| crystal | case | functional | atomic volume [A^3/atom] |
|---|---|---|---|
| chalcopyrite As2CdSn | ε_biax = -0.5% in the (100) plane | HISS | 27.7 |